According to DFT (LDA), AlInO3 [R3c] (remark: doubtful: it includes the strain energy of another functional's geometry) has an enthalpy of formation of -2.60 eV/atom.